melt-quenched amorphous InGaZnO4 (quench rate 3 K/ps), O atom (bonded to 3 Ga; 3.14 Å from the defect) at an O vacancy holding one H (charge -1; as H on metal; the missing O was bonded to 2 In and 1 Zn; nearest metals In at 1.8 Å, In at 1.8 Å, Zn at 2.0 Å, Ga at 3.0 Å and Ga at 3.4 Å)
functional: r²SCAN
remark: such values missed their lab check; a learned potential made the glass; metals trap two of the electrons, and in HSE06 such forms are almost never as stable as charge +1
quadrupole coupling C_Q of ¹⁷O: 6.24 MHz
field-gradient asymmetry η: 0.63